Simulation summary

Calculations on atomic I adsorbed on Al/Rh-terminated RhAl(110) with RPBE//rev-vdW-DF2 (remark: the same calculation in rev-vdW-DF2 missed its lab check on binding energies) yield a harmonic free energy of adsorption at 10 Pa (200 °C) of -1.55 eV, a harmonic free energy of adsorption at 10 Pa (300 °C) of -1.34 eV and a harmonic free energy of adsorption at 10 Pa (400 °C) of -1.14 eV.

Calculations on one aluminum atom on free-standing monolayer 1H-MoS2 with one molybdenum vacancy with r²SCAN+rVV10 (remark: this method missed its lab check) yield a binding energy (at its deepest site, against the free atom, positive if bound) of 8.08 eV, an energy relative to bulk Al (at its deepest site) of -4.35 eV and an energy relative to an adatom on the pristine sheet (at its deepest site) of -6.51 eV.

With r²SCAN+rVV10, we obtain for a C atom (in a molecule with no bond to the surface; bonded to 2 H, N and C; one of 4 alike) of intact adsorbed SiH2(NEt2)2 on amorphous SiO2 bearing 4.1 silicon-bound CH3 groups per square nanometer (coverage 0.69 per nm²) (remark: one small patch, and a learned potential made the glass) a bond length C-H of 1.10 Å, a bond length C-N of 1.46 Å, a bond length C-C of 1.52 Å and a height above the adsorbate-free surface's top heavy atom of -0.6 Å.

Calculations on an O atom (in C5H3F6O2; bonded to C, and to Si of the surface; accepting an H bond from O) of reacted hexafluoroacetylacetone (enol) (turned into C5H3F6O2 (with H from the slab, on Si)) on Si(111):H with a single H on every topmost Si atom (coverage 0.87 per nm²) with HSE06 ΔSCF on r²SCAN+rVV10 geometries (remark: its lab check passed, but had no case like this; other products may be lower) yield a core-level O 1s binding energy (from the vacuum level of the adsorbate-free surface, calibrated to one measured line) of 536.95 eV.

With rev-vdW-DF2, we obtain for Pt-adsorbed PtSi(011) (Si termination, axis order b < a < c) (1.58 nm² cell) (remark: the surface itself rearranges; lies above a mixture of thinner and denser layers in rev-vdW-DF2; may be far too high, as forms that rebuild the surface were set aside) a work function (7.6 per nm²) of 5.38 eV, a mean Bader charge per adsorbate (7.6 per nm²) of -0.57 e, a work function (10.1 per nm²) of 5.36 eV and a mean Bader charge per adsorbate (10.1 per nm²) of -0.64 e.

With DFT-r2SCAN, we obtain for an O atom (bonded to 1 Ga and 2 Zn; 3.98 Å from the defect) at an O vacancy holding two H (charge +2; as one H on metal and a hydroxyl; the missing O was bonded to 1 Ga and 2 Zn; nearest metals Ga at 2.1 Å, Zn at 2.2 Å, Zn at 2.5 Å, Zn at 3.3 Å and Ga at 3.9 Å) in low-density non-crystalline InGaZnO4 (mass density 5.53 g/cm³) (remark: not checked against measurements; a learned potential made the glass; without the cell's charged background, about 0.2 eV higher per unit of positive charge; with the core hole its sign may differ) an initial-state O 1s binding-energy shift (relative to its element's mean in the defect-free film) of 0.04 eV and an initial-state O 1s binding-energy shift (relative to the same atom without the defect) of 0.11 eV.

Calculations on the gas-phase dissociation C6F12O⁺ → (CF3)2CFCO + C2F5⁺ (parent molecule: perfluoro(2-methyl-3-pentanone)) with ωB97M-V//ωB97X-D3(BJ) (remark: not checked against measurements) yield a dissociation energy at 0 K of 1.42 eV.

With ωB97M-V//ωB97X-D3(BJ), we obtain for the gas-phase dissociative ionization e⁻ + InCl(OtBu) → In(OtBu) + Cl⁺ + 2 e⁻ (remark: not checked against measurements) a thermochemical threshold energy at 0 K of 15.05 eV.